Simulation summary

According to collision-limit rate theory on ωB97M-V//ωB97X-D3(BJ), the gas-phase ligand exchange RhCl(PF3)2 + BH3 → RhH(PF3)2 + BH2Cl (remark: not checked against measurements; no saddle was found, and the real rate may be far lower; the pair may be trapped as a complex) has an upper limit to log₁₀ k at 100 °C (high-pressure limit, k in cm³ molecule⁻¹ s⁻¹) of -9.2, an upper limit to log₁₀ k at 200 °C (high-pressure limit, k in cm³ molecule⁻¹ s⁻¹) of -9.2, an upper limit to log₁₀ k at 300 °C (high-pressure limit, k in cm³ molecule⁻¹ s⁻¹) of -9.1 and an upper limit to log₁₀ k at 400 °C (high-pressure limit, k in cm³ molecule⁻¹ s⁻¹) of -9.1.
According to rev-vdW-DF2, the loss of one CH3CH(CH2)CH3 ligand from Al(CH3CH(CH2)CH3)2(Me-amd)* to give Al(CH3CH(CH2)CH3)(Me-amd)* + CH3CH(CH2)CH3* on IrAl(110) (Al/Ir-terminated) (Me-amd: N,N'-dimethylacetamidinate) (remark: this method puts whole depositions too far uphill) has a surface reaction energy ΔE, each adsorbate in its own cell of -0.58 eV.